Calculated properties

According to r2SCAN meta-GGA, an In atom (with a share of the trapped electrons; neighbours O at 2.06, 2.15 and 2.23 Å; nearest metal Ga at 2.57 Å; 3.79 Å from the defect) at interstitial H (charge -1; as a hydroxyl; nearest metals Zn at 2.6 Å, Zn at 2.7 Å, Zn at 2.8 Å, In at 2.9 Å and In at 3.3 Å) in amorphous InGaZnO4 quenched at 270 K/ps (remark: a learned potential made the glass; metals trap two of the electrons, and in HSE06 such forms are almost never as stable as charge +1; includes a lasting rearrangement of the glass) has a gain of s electrons in the atom's sphere (relative to the same atom without the defect) of 0.17.

According to r2SCAN meta-GGA, a Ga atom (with a share of the trapped electrons; neighbours O at 1.90, 1.91 and 1.92 Å; nearest metal Ga at 2.41 Å; 1.71 Å from the defect) at an O vacancy holding one H (charge -1; as H on metal; the missing O was bonded to 3 Ga; nearest metals Ga at 1.7 Å, Ga at 1.9 Å, Ga at 2.3 Å, Ga at 3.4 Å and Ga at 3.6 Å) in Ga2O3 (amorphous) (remark: a learned potential made the glass; metals trap two of the electrons, and in HSE06 such forms are almost never as stable as charge +1) has a gain of s electrons in the atom's sphere (relative to the same atom without the defect) of 0.12.